Calculated properties

PBEsol+D3(BJ) gives Na4PbCTe (space group R3m) (remark: doubtful: it includes the strain energy of another functional's geometry) an E$_{form}$ of 0.2 eV atom⁻¹.
PBE gives Sn$_2$CdMgO$_6$ (space group #146) (+2% (0001) biaxial strain) an atomic volume of 13 Å3/atom.
PBEsol gives Hg$_2$BaSi$_2$Se$_7$ (space group #7) (+3% equibiaxial strain in (001), other strain components zero) a CBM effective mass of 0.32 mₑ.
rSCAN gives CrTe$_2$ (space group #205) (remark: doubtful: differences from other cells or methods may come from unequal k-meshes, smearings or other settings) a spin polarization P close to the Fermi level of 10.78 %.
PBEsol predicts that Ni$_3$Co$_3$Fe$_2$ (space group #115) (-0.8% (001) biaxial strain) has a net magnetization of 1.5 μB/atom.
PBEsol predicts that BaSrTi2O6 (space group I4mm) (+3.6% shear strain between [100] and [001]) (remark: doubtful: the cells may differ in a second way, such as a distortion that only some of them made, so their differences needn't come from the stated change) has a hole effective mass (harmonic mean over directions) of 1.210 mₑ, a strain energy of 4.945 meV/atom and a shear stress τ of 3.850 GPa.
PET-MAD-S 1.6+D3(BJ) (machine-learned potential) gives Cd$_3$S$_2$Se (space group #156) (-2% (0001) biaxial strain) (remark: without LO-TO splitting) a highest phonon wavenumber at q = 0 (without LO–TO splitting) of 306 cm^-1.
PBEsol predicts that rhombohedral AgBiSe2 (space group R-3m) (+3.6% uniaxial strain along [11-20], other dimensions held) has a strain energy of 9.364 meV/atom and a uniaxial stress (tension positive) of 3.380 GPa.
PET-OMat-S (machine-learned potential) predicts that ordered Mg$_{0.5}$Zn$_{0.5}$O (space group #166) (-1.5% (0001) biaxial strain) has a strain energy of 4.800 meV/atom and a direction-averaged in-plane stress σ$_{ip}$ (positive for tension) of -5.286 GPa.
r2SCAN gives CoTiLa$_2$O$_6$ (space group #225) (under an applied pressure of 4 GPa) an a of 7.770 Å, a ρ of 6.804 g/cc, a ⟨d$_{NN}$⟩ of 2.088 Å, a shortest Co–neighbor distance in the first coordination shell of 1.969 Å, a distance from Co to its farthest first-shell neighbor of 1.969 Å and a relative volume variation of -2.003 %.
HSE06 gives SnPt2S6 (space group P-3m1) (+1% biaxial strain in the (0001) plane) a calculated electronic band gap of 0.8 eV.
PBE+D3(BJ) predicts that Cu$_5$In$_3$O$_4$ (space group #8) (remark: doubtful) has a N(E) within ~0.4 eV of E$_F$ of 0.207 states/eV per atom.
HSE06 gives zincblende InP (space group #216) a calculated electronic band gap of 1.2 eV. Measurements on InP (F-43m) find a band gap of 1.34 eV (zinc blende, 300 K).
PBE predicts that AlN (space group #225) has a shear modulus (VRH average) of 215.2 GPa, a Hill-averaged Young's modulus of 502.4 GPa, a stiffness matrix element C11 of 422.5 GPa, a stiffness matrix element C12 of 166.6 GPa and a stiffness matrix element C44 of 304.7 GPa. In experiments on AlN (P63mc), the shear modulus is 127 GPa (typical polycrystalline ceramic, density 3.23 g/cm3) and the Young's modulus is 350 GPa (typical value).
PBE gives PdFe (space group #194) (remark: without LO-TO splitting) a highest phonon wavenumber at q = 0 (without LO–TO splitting) of 228 cm^-1.
PBE+D3(BJ) predicts that I-AuBr (space group I41/amd) (+2% biaxial strain in the (110) plane, other dimensions held) (remark: without LO-TO splitting) has a highest phonon wavenumber at q = 0 (without LO–TO splitting) of 231 cm^-1.